Calculated properties

Formula  Case  Functional  Remark  Energy relative to the bulk rutile (P42/mnm) phase and free NH3 and H2O at 0 K [meV per cation]
free-standing TiO₂ in the rutile structure (P42/mnm, (110) slab, thickness = 4 cation layers)  2×1 cell, with 2 × (O replaced by NH) on each face per 38 Å² cell  HSE06 on r²SCAN+rVV10 geometries  not checked against measurements; these methods wrongly put other TiO2 phases below rutile  390.3